Simulation summary

formula  symmetry  functional  calculated band-gap energy [eV]
HfW3N4  C2/m  WC  0.00
W4AlGeC2  P-6m2  DFT (PBEsol)  0.00
C2N4O4Se3  C2/c  DFT (r2SCAN)  1.29
Cu3Ag3Sn2Bi2  Pm  hybrid DFT (HSE06)  0.00